Crystal & System & Functional & Remark & Stable charge across the gap of Si [e] \\
\hline
Si dangling bond (backed by three O) with added H near the interface of nitrided SiO2 on Si(001) & 5.9 Å from interface 1 on the amorphous SiO$_2$ side & hybrid DFT (HSE06) & one site in one model; shallow levels aren't counted; a lower structure may be missing & 0.00 \\